Calculated properties

KAg5F6 (C2/m)
functional: r²SCAN
enthalpy of formation: -1.43 eV per atom

Ca$_2$LaZn$_2$ (P4/mbm)
functional: r²SCAN
Fermi-level density of states: 0.68 per eV per atom

CuGaY (Pnma)
functional: r²SCAN
width of the photon-energy range with hyperbolic dispersion: 0.00 eV
average imaginary part of the interband relative permittivity (800–2500 nm): 34

RuY$_3$Zn$_2$ (P4/mmm)
functional: r²SCAN
mean Bader charge on yttrium atoms: 1.50 e
mean Bader charge on ruthenium atoms: -1.86 e
mean Bader charge on zinc atoms: -1.32 e